Computed values

[DFT-r2SCAN] NiAl in Pm-3m, fully relaxed (110)[1-10] shear deformation (remark: past the first instability in r2SCAN): lowest phonon frequency at 49% shear strain (small-supercell wavevectors, translational modes excluded, negative if imaginary) = -1.86 THz, lowest phonon frequency at 52.5% shear strain (small-supercell wavevectors, translational modes excluded, negative if imaginary) = -3.41 THz
[DFT-r2SCAN] IrAl3 in P63/mmc, Na3As-type structure, in shear on (0001) along [-12-10], other stresses relaxed: lowest phonon frequency at 17.5% shear strain (small-supercell wavevectors, translational modes excluded, negative if imaginary) = 1.52 THz